DFT results

We ran rev-vdW-DF2 on the reaction Rh(cod)* + O* → Rh(cyclo[CCH2CH2CHCHCH2CH2CH])* + OH* on Rh(211) (cod: 1,5-cyclooctadiene) (remark: this method puts whole depositions too far uphill) and found that its reaction energy (each species adsorbed separately) is -0.34 eV.

We ran rev-vdW-DF2 on the dissociation of adsorbed PF2O into adsorbed PF2 and O on Ru(0001) (remark: not checked against measurements) and found that its reaction energy (each species adsorbed separately) is -0.31 eV.

When splitting of chemisorbed CH3OH into adsorbed CH3O and a hydrogen adatom on Si-terminated NbSi2(10-12) is calculated with r²SCAN+rVV10//rev-vdW-DF2 (remark: not checked against measurements), the reaction energy (each species adsorbed separately) is -1.43 eV.

When the dissociation of adsorbed SiF2 into adsorbed SiF and F on Mo(321) is calculated with RPBE//rev-vdW-DF2 (remark: not checked against measurements), the reaction energy (each species adsorbed separately) is -0.95 eV.

We ran RPBE//rev-vdW-DF2 on CH2NCHC* dissociation to CHNCHC* + H* on the CoSi(100) surface exposing both Co and Si (remark: not checked against measurements) and found that its reaction energy (each species adsorbed separately) is 0.30 eV.

We ran optB88-vdW//rev-vdW-DF2 on the reaction Ti(CH3NCH2)(N(CH3)2)* → Ti(N(CH3)2)* + CH3NCH2* on N/Ti-terminated TiN(100) (remark: this method puts whole depositions too far uphill) and found that its reaction energy (each species adsorbed separately) is 2.09 eV.

When the reaction O-H* + HfCl4 → O-HfCl3* + HCl at a full inhibitor layer of trimethoxy(propyl)silane (bound by Si(nPr)(OMe)3 + H* → SiC5H13O2* + CH4O; 2.5 per nm²) on amorphous HfO2 with 6.7 OH/nm² (slab cell with a surface area of 1.19 nm²) is calculated with HSE06-D3(BJ)//r²SCAN+rVV10 (remark: not checked against measurements; one patch of a glass that a learned potential made), the reaction energy (from the separated reactants to the separated products) is 0.07 eV.

We ran RPBE//rev-vdW-DF2 on the reaction cyclo[C(CHCH2)CHCHCHCH]* → cyclo[C(CHCH)CHCHCHCH]* + H* on Ir(111) (remark: not checked against measurements) and found that its reaction energy (each species adsorbed separately) is 0.12 eV.

When the elementary step MoO(OH)Br2* → MoO2Br2* + H* on β-Mo2N(001) (Mo/N termination) is calculated with RPBE//rev-vdW-DF2 (remark: this method puts whole depositions too far uphill), the reaction energy (each species adsorbed separately) is -0.75 eV.

We ran RPBE//rev-vdW-DF2 on the reaction Ru(acac)* → Ru* + acac* on Al-terminated RuAl(100) (acac: acetylacetonate) (remark: this method puts whole depositions too far uphill) and found that its reaction energy (each species adsorbed separately) is 0.25 eV.

We ran r²SCAN+rVV10 on the etch step (*Si)2(*SiBr)SiBr + HBr(g) → (*Si)(*SiBr)SiBr2 + *SiH (HBr breaking the Si-Si back bond) on mono-Br-terminated Si(100)-(2×1) (one Br bonded to each dimer atom) (A = 1.18 nm² per surface cell) (remark: not checked against measurements; other bonds change too; the product probably lies well above its usual form) and found that its reaction energy (from the separated reactants to the product) is 1.07 eV.

We ran optB88-vdW//r²SCAN+rVV10 on the reaction CF3COOH → C2O2F3* + H* on amorphous Si3N4 with 4.3 NH2 and 4.3 NH per nm² (1.16 nm² cell) (remark: not checked against measurements; its edge-sharing tetrahedra may be unusually reactive; one patch of a glass that a learned potential made; the slab has a lower form) and found that its reaction energy (from the separated reactants to the adsorbed products) is -1.49 eV.

When the reaction AlH(N(CH3)2)2* → Al(N(CH3)2)2* + H* on Al/Rh-terminated RhAl(110) is calculated with r²SCAN+rVV10//rev-vdW-DF2 (remark: this method puts whole depositions too far uphill), the reaction energy (each species adsorbed separately) is 0.12 eV.

We ran HSE06-D3(BJ)//r²SCAN+rVV10 on the reaction [C2H3O2]* + Mo(PhEt)2 → [C2H3O2]Mo(PhEt)* + PhEt (Mo(PhEt)2 = bis(ethylbenzene)molybdenum) at a full inhibitor layer of acetic acid (bound by AcOH + OH* → C2H3O2* + H2O; 3.4 per nm²) on amorphous SiO2 with 4.1 OH/nm² (slab cell with a surface area of 1.45 nm²) (remark: not checked against measurements; one patch of a glass that a learned potential made; the slab has a lower form) and found that its reaction energy (from the separated reactants to the adsorbed products) is 0.70 eV.

When the reaction SiH3(g) + H* → SiH4(g) (abstraction by a radical) at a surface Ge atom on H-covered Ge(110) (1.36 nm² cell) is calculated with HSE06-D3(BJ)//r²SCAN+rVV10 with a CCSD(T) cluster correction (remark: not checked against measurements), the reaction energy (from the separated reactants to the separated products) is -0.87 eV, the reaction energy (from the separated reactants to the adsorbed products, before desorption) is -1.06 eV and the desorption energy of the gaseous product is 0.19 eV.

When the reaction AlH(Cp)* → AlH* + (Cp)* on Al-terminated Al3Ta(110) is calculated with RPBE//rev-vdW-DF2 (remark: this method puts whole depositions too far uphill), the reaction energy (each species adsorbed separately) is 0.52 eV.

We ran rev-vdW-DF2 on the reaction Al(C2H5)Cl2* → AlCl2* + C2H5* on Al/Ni-terminated NiAl(110) (remark: this method puts whole depositions too far uphill) and found that its reaction energy (each species adsorbed separately) is 0.49 eV.

When the reaction RuCp2 → C10H9Ru* + H* (by C-H scission; RuCp2 = bis(cyclopentadienyl)ruthenium) at a full inhibitor layer of ethanol (bound by EtOH → C2H5O* + ½ H2; 4.7 per nm²), less one molecule per cell, on clean (111) facet of Cu (slab cell with a surface area of 1.48 nm²) is calculated with r²SCAN+rVV10 (remark: not checked against measurements; the inhibitors move aside, over an unknown barrier), the reaction energy (from the separated reactants to the adsorbed products) is -0.11 eV.

We ran rev-vdW-DF2//r²SCAN+rVV10 on the reaction O-H* + Ru(EtCp)2 → O-Ru(EtCp)* + EtCpH (Ru(EtCp)2 = bis(ethylcyclopentadienyl)ruthenium) at a full inhibitor layer of bis(dimethylamino)dimethylsilane (bound by SiMe2(NMe2)2 + H* → SiC4H12N* + C2H7N; 2.0 per nm²), less one molecule per cell, on amorphous TiO2 with 4.1 OH/nm² (slab cell with a surface area of 1.46 nm²) (remark: not checked against measurements; one patch of a glass that a learned potential made) and found that its reaction energy (from the separated reactants to the adsorbed products) is 0.10 eV and its reaction energy (from the separated reactants to the separated products) is 1.58 eV.

When the reaction O-H* + SiMe2(nOct)(NMe2) → O-SiMe2(nOct)* + HNMe2 (SiMe2(nOct)(NMe2) = (dimethylamino)dimethyl(octyl)silane) on amorphous Al2O3 with 7.2 OH/nm² (slab cell with a surface area of 2.22 nm²) is calculated with ωB97M-V//r²SCAN+rVV10 (remark: not checked against measurements; one patch of a glass that a learned potential made; the slab has a lower form), the reaction energy (from the separated reactants to the adsorbed products) is -1.66 eV, the reaction energy (from the separated reactants to the separated products) is -1.15 eV, the reaction energy (from the separated reactants to the separated products, with the surface annealed) is -1.35 eV and the desorption energy of the gaseous product is 0.52 eV.

When the reaction H* + H* → H2(g) (recombinative desorption) at an atom of a step's edge and the lower terrace's nearest (C-H and Si-H) on H-covered 4H-SiC(0001) with bilayer steps (2.62 nm² cell) is calculated with HSE06-D3(BJ)//r²SCAN+rVV10 (remark: not checked against measurements), the reaction energy (to the separated products) is 3.91 eV, the reaction energy (to the adsorbed products, before desorption) is 3.83 eV and the desorption energy of the gaseous product is 0.08 eV.

We ran r²SCAN+rVV10//rev-vdW-DF2 on the dissociation of adsorbed Ta(CO)2 into adsorbed Ta(CO) and CO on the Si-terminated TaSi2(10-12) surface (remark: this method puts whole depositions too far uphill; the surface itself rearranges) and found that its reaction energy (each species adsorbed separately) is -0.28 eV.

When the reaction Si(CH3)2* → SiCH3* + CH3* on W(110) is calculated with r²SCAN+rVV10//rev-vdW-DF2 (remark: not checked against measurements), the reaction energy (each species adsorbed separately) is -1.18 eV.

When the reaction O-H* + HfCl4 → O-HfCl3* + HCl on OH-terminated disordered RuO2 layer on Ru(0001) at 3.8 OH/nm², modelling native ruthenium oxide (slab cell with a surface area of 1.57 nm²) is calculated with rev-vdW-DF2//r²SCAN+rVV10 (remark: not checked against measurements; its electronic state is in doubt; one patch of a glass that a learned potential made), the reaction energy (from the separated reactants to the adsorbed products) is -0.67 eV, the reaction energy (from the separated reactants to the separated products) is -0.30 eV and the desorption energy of the gaseous product is 0.37 eV.